First-principles data

Q: What does DFT-HSE06 give for MgGa2SiN4 (I-42m)?
A: The calculated lowest direct bandgap is 4.37 eV.

Q: What does DD-RSH-CAM with spin-orbit coupling give for CaZrTeO6 (P312)?
A: The calculated DD-RSH-CAM E_g(min. direct) − E_g(fundamental) is 0.18 eV.

Q: What does r2SCAN with independent particles and HSE06's gap give for ordered CdTe0.5S0.5 (P3m1)?
A: The variation of the optical absorption onset with polarisation is 0.74 eV, the high-frequency dielectric constant ε_∞ in the independent-particle approximation is 6.35, the theoretical maximum solar cell efficiency for a film 500 nm thick is 23.4 % and the α(589 nm) is 2.88 per μm.

Q: What does r2SCAN+U give for Ag2NiGeO4 (P2/m)?
A: The shear modulus μ is 47 GPa and the Young's modulus (Y) is 129 GPa.